* YTe [P-6m2], on the lattice of ZrTe: r2SCAN near-Fermi-level density of states (DOS, window half-width ≈ 0.2 eV) 1.168 states/eV per atom, average Fermi velocity 2.972 10⁵ m/s
* Ba2N [#166], (0001) plane strained biaxially by +1.2%: PBE near-Fermi-level density of states (DOS, window half-width ≈ 0.2 eV) 0.600 states/eV per atom, average Fermi velocity 2.831 10⁵ m/s
* VNb2C [P63/mmc]: LDA (remark: not the ground state) near-Fermi-level density of states (DOS, window half-width ≈ 0.2 eV) 0.966 states/eV per atom, maximum spin magnetic moment on a single atom 0.000 μ_B
* LuHg [#221], in the LuAu lattice: PBE near-Fermi-level density of states (DOS, window half-width ≈ 0.2 eV) 0.713 states/eV per atom, average Fermi velocity 5.025 10⁵ m/s
* hexagonal close-packed Ag, hcp (A3) input geometry: PBE+D3(BJ) near-Fermi-level density of states (DOS, window half-width ≈ 0.2 eV) 0.278 states/eV per atom, average Fermi velocity 13.48 10⁵ m/s, energy relative to the face-centred cubic (fcc) structure 4.87 meV/atom
* tetragonal LaC2 [I4/mmm], -1% uniaxial strain along [110]: PBEsol near-Fermi-level density of states (DOS, window half-width ≈ 0.2 eV) 0.332 states/eV per atom, average Fermi velocity 7.381 10⁵ m/s, Drude plasma energy ħω_p averaged over directions 5.835 eV, direction-averaged resistivity scaling figure of merit (ρ0λ) 12.06 10⁻¹⁶ Ω m², energy relative to the unstrained structure 0.883 meV/atom, uniaxial stress σ (positive in tension) -1.755 GPa
* SnSi3 [R3m], on the lattice of GeSi3: PBEsol near-Fermi-level density of states (DOS, window half-width ≈ 0.2 eV) 0.094 states/eV per atom
* Pt [Fm-3m]: PBEsol near-Fermi-level density of states (DOS, window half-width ≈ 0.2 eV) 1.764 states/eV per atom, average Fermi velocity 4.378 10⁵ m/s, Voigt–Reuss–Hill shear modulus 64.84 GPa, VRH-averaged elastic modulus E 180.9 GPa, elastic stiffness c11 358.3 GPa, elastic stiffness c12 253.6 GPa; vs observed: shear modulus 60.8 GPa (fcc (A1)), Young's modulus 172 GPa (293 K), C11 347 GPa (fcc), C12 250.7 GPa (cubic, single crystal)
* NbWC [#129]: r2SCAN near-Fermi-level density of states (DOS, window half-width ≈ 0.2 eV) 0.473 states/eV per atom, Drude plasma energy ħω_p averaged over directions 6.585 eV, ħω_p,ab 6.499 eV, ħω_p,c 6.753 eV, direction-averaged resistivity scaling figure of merit (ρ0λ) 8.358 10⁻¹⁶ Ω m², ab-plane ρ × λ 8.804 10⁻¹⁶ Ω m²
* δ-AuSn [P63/mmc], +3% biaxial strain in the (11-20) plane: RPBE near-Fermi-level density of states (DOS, window half-width ≈ 0.2 eV) 0.335 states/eV per atom, average Fermi velocity 11.25 10⁵ m/s
* AgCuRu [#156]: WC near-Fermi-level density of states (DOS, window half-width ≈ 0.2 eV) 0.946 states/eV per atom, average Fermi velocity 3.953 10⁵ m/s
* RhCoNiAl3 [#99]: PBE near-Fermi-level density of states (DOS, window half-width ≈ 0.2 eV) 0.384 states/eV per atom, degree of spin polarisation around EF 21.05 %, maximum spin magnetic moment on a single atom 0.540 μ_B
* rock-salt ScSe [Fm-3m], +1.5% uniaxial strain along [110]: PBEsol near-Fermi-level density of states (DOS, window half-width ≈ 0.2 eV) 0.591 states/eV per atom, average Fermi velocity 6.614 10⁵ m/s, Drude plasma energy ħω_p averaged over directions 6.042 eV, direction-averaged resistivity scaling figure of merit (ρ0λ) 9.520 10⁻¹⁶ Ω m², energy relative to the unstrained structure 1.175 meV/atom, uniaxial stress σ (positive in tension) 1.246 GPa
* NaAg2 [#227], (001) plane strained biaxially by +1%: r2SCAN near-Fermi-level density of states (DOS, window half-width ≈ 0.2 eV) 0.271 states/eV per atom, Drude plasma energy ħω_p averaged over directions 6.190 eV, ħω_p,ab 6.199 eV, ħω_p,c 6.173 eV, direction-averaged resistivity scaling figure of merit (ρ0λ) 13.46 10⁻¹⁶ Ω m², ab-plane ρ × λ 13.35 10⁻¹⁶ Ω m²
* TiWTaC [P-6m2]: r2SCAN near-Fermi-level density of states (DOS, window half-width ≈ 0.2 eV) 0.754 states/eV per atom
* α-Sn [#227], (001) plane strained biaxially by -2%: r2SCAN near-Fermi-level density of states (DOS, window half-width ≈ 0.2 eV) 0.029 states/eV per atom, energy relative to the unstrained structure 6.409 meV/atom, mean in-plane stress (negative in compression) -1.488 GPa
* ZrSi2 [Fddd]: PBE near-Fermi-level density of states (DOS, window half-width ≈ 0.2 eV) 0.335 states/eV per atom
* δ-TiH2 [#225]: PBEsol near-Fermi-level density of states (DOS, window half-width ≈ 0.2 eV) 0.566 states/eV per atom, average Fermi velocity 1.933 10⁵ m/s
* TiRuCN [#123]: LDA near-Fermi-level density of states (DOS, window half-width ≈ 0.2 eV) 0.848 states/eV per atom, average Fermi velocity 3.352 10⁵ m/s, maximum spin magnetic moment on a single atom 0.000 μ_B
* B2 HfRu [#221]: PBEsol near-Fermi-level density of states (DOS, window half-width ≈ 0.2 eV) 0.228 states/eV per atom, average Fermi velocity 7.346 10⁵ m/s, Voigt–Reuss–Hill shear modulus 105.0 GPa, VRH-averaged elastic modulus E 271.2 GPa, elastic stiffness c11 406.4 GPa, elastic stiffness c12 121.7 GPa
* BaGe2 [P-3m1]: LDA near-Fermi-level density of states (DOS, window half-width ≈ 0.2 eV) 0.178 states/eV per atom, average Fermi velocity 4.379 10⁵ m/s
* ζ′-Au5Sn, [0001] axis strained uniaxially by +0.8%: rev-vdW-DF2 near-Fermi-level density of states (DOS, window half-width ≈ 0.2 eV) 0.252 states/eV per atom
* MgPdSb [#216], in the MgNiSb lattice: WC near-Fermi-level density of states (DOS, window half-width ≈ 0.2 eV) 0.357 states/eV per atom, average Fermi velocity 9.039 10⁵ m/s
* V [Im-3m]: PBE near-Fermi-level density of states (DOS, window half-width ≈ 0.2 eV) 1.794 states/eV per atom, average Fermi velocity 3.894 10⁵ m/s, Drude plasma energy ħω_p averaged over directions 8.084 eV, direction-averaged resistivity scaling figure of merit (ρ0λ) 3.485 10⁻¹⁶ Ω m²; vs observed: plasma energy 5.2 eV
* Pt2Al3 [#164], (0001) plane strained biaxially by -1.5%: PBEsol near-Fermi-level density of states (DOS, window half-width ≈ 0.2 eV) 0.169 states/eV per atom, Drude plasma energy ħω_p averaged over directions 5.427 eV, ħω_p,ab 5.912 eV, direction-averaged resistivity scaling figure of merit (ρ0λ) 17.39 10⁻¹⁶ Ω m², ab-plane ρ × λ 14.64 10⁻¹⁶ Ω m², c-axis resistivity–mean free path product 27.80 10⁻¹⁶ Ω m²
* CrB-type CaSi [#63], (001) plane strained biaxially by -0.8%: optB86b-vdW near-Fermi-level density of states (DOS, window half-width ≈ 0.2 eV) 0.439 states/eV per atom, average Fermi velocity 3.681 10⁵ m/s, energy relative to the unstrained structure 1.164 meV/atom, mean in-plane stress (negative in compression) -0.983 GPa
* NiRuCu2 [I4/mmm]: PBE near-Fermi-level density of states (DOS, window half-width ≈ 0.2 eV) 1.172 states/eV per atom, average Fermi velocity 1.947 10⁵ m/s, degree of spin polarisation around EF -54.47 %, maximum spin magnetic moment on a single atom 1.134 μ_B
* Li3Ga2 [#166]: PBEsol near-Fermi-level density of states (DOS, window half-width ≈ 0.2 eV) 0.184 states/eV per atom, Drude plasma energy ħω_p averaged over directions 5.671 eV, ħω_p,ab 5.890 eV, ħω_p,c 5.204 eV, direction-averaged resistivity scaling figure of merit (ρ0λ) 15.23 10⁻¹⁶ Ω m², ab-plane ρ × λ 14.10 10⁻¹⁶ Ω m²
* beta-LiAl [#227], (001) plane strained biaxially by -1%: PBEsol near-Fermi-level density of states (DOS, window half-width ≈ 0.2 eV) 0.178 states/eV per atom, average Fermi velocity 5.585 10⁵ m/s, Drude plasma energy ħω_p averaged over directions 3.035 eV, ħω_p,ab 2.920 eV, ħω_p,c 3.252 eV, direction-averaged resistivity scaling figure of merit (ρ0λ) 32.16 10⁻¹⁶ Ω m²
* Ga3N2P [#156]: PBEsol near-Fermi-level density of states (DOS, window half-width ≈ 0.2 eV) 0.067 states/eV per atom, direction-averaged resistivity scaling figure of merit (ρ0λ) 66.51 10⁻¹⁶ Ω m², ab-plane ρ × λ 54.60 10⁻¹⁶ Ω m²
* CuAl3 [#139], in the TiAl3 lattice: LDA near-Fermi-level density of states (DOS, window half-width ≈ 0.2 eV) 0.385 states/eV per atom, average Fermi velocity 11.45 10⁵ m/s
* Ta2CoNi [Pmmm], on the lattice of W2CoNi: revPBE near-Fermi-level density of states (DOS, window half-width ≈ 0.2 eV) 0.823 states/eV per atom, average Fermi velocity 4.379 10⁵ m/s